DFT results

Formula & Symmetry & Theory & Calculated smallest direct gap [eV] \\
\hline
Ga₃P₂As & Imm2 & DFT-HSE06 & 2.384 \\
CsNaLiP & R3m & DFT-HSE06 & 0.754 \\